* HfTiN2 in P4/mmm: PBEsol (remark: doubtful) mixing enthalpy with respect to Fm-3m HfN and Fm-3m TiN 38.97 meV atom⁻¹